Simulation summary

We ran r2SCAN+rVV10 on Cd₂AsSe₄F (space group Pbcn, no. 60) and found that its atomic volume is 23.5 Å^3/atom.